Computed values

At the r2SCAN meta-GGA level, KF (space group Pm-3m) shows a static dielectric constant of 8.2. When KF (Fm-3m) is measured, the static permittivity is 5.514 (300 K). According to HSE06 hybrid DFT, Hg2WO8Te2 (space group C2/c) has an electronic permittivity of 3.35, a lowest optical vibration at Γ of 18 cm⁻¹ and a highest vibration at Γ, with the longitudinal shift of 981 cm⁻¹. According to r2SCAN+rVV10, In2C3N6 (space group C2/m) has a net magnetic moment of 0.00 μB/atom. According to G0W0 with spin-orbit coupling, NaSbSe2 (space group Pc) has a calculated band gap of 1.16 eV. Experiment gives NaSbSe2 (Fm-3m) a band gap of 1.3 eV (298 K, approximate). According to DFT (PBEsol), TlHg2AuRa4 (space group R-3m) has a volume of 36.4 Å³/atom. At the r2SCAN meta-GGA level, A15 OsMo3 (space group Pm-3n) shows a density of 12.94 g/cm³, an energy above competing phases of 26 meV/atom, a cohesive energy of 6.24 eV/atom and a states at Fermi level of 0.91 per eV per atom. In experiments on OsMo3 (Pm-3n), the density is 13.1 g/cm³ (approximate). At the r2SCAN, with a core hole level, LiTiIr2 (space group P4/mmm) (element: Ir) shows a mean Ir 4f7/2 binding energy with a core hole of 59.83 eV and a range of the Ir 4f7/2 binding energies over the sites of 0.00 eV. At the r2SCAN meta-GGA level, SnBa2Cs2Te (space group Pmc2_1) (NM calculation) shows a calculated least direct gap of 0.54 eV. At the r2SCAN meta-GGA level, Li5Ca (space group P6/mmm) shows a volume of 25.1 Å³/atom. At the r2SCAN+rVV10 level, Al2GeS4 (space group P-3m1) shows a density-of-states mass of the electrons of 1.21 mₑ, an electron mass in the lightest direction of 0.41 mₑ, an electron mass in the heaviest direction of 0.69 mₑ, an electrons' distance to the next band at their edge of 0.15 eV, a density-of-states mass of the holes of 6.92 mₑ and a hole mass in the lightest direction of 0.95 mₑ. According to r2SCAN+rVV10, KBiP2Se6 (space group Pc) has a net magnetic moment of 0.00 μB/atom. According to DD-RSH-CAM, AlCaLiF6 (space group P-31c) has a calculated band gap of 14.92 eV. As measured, it has a band gap of 12.65 eV (Li2ZrF6 type). At the phonons alone in PBEsol, at 300 K level, Ga4Re (space group Im-3m) shows a mean free path of electrons at 300 K of 3.9 nm. According to r2SCAN+rVV10, Ac2O2Te (space group Amm2) has a hole mass in the heaviest direction of 7.68 mₑ, a holes' distance to the next band at their edge of 0.21 eV, an electrons' least distance to the next band, among the states near their edge of 0.52 eV, a holes' least distance to the next band, among the states near their edge of 0.06 eV, a distance from the electrons' edge to the other spin's of 0.00 eV and a distance from the holes' edge to the other spin's of 0.00 eV. At the r2SCAN+rVV10 level, Ba4OI3Cl3 (space group P6_3mc) shows a formation energy of -2.66 eV/atom. According to r2SCAN+rVV10, Ba4N7 (space group P-1) has a formation energy of -0.68 eV/atom.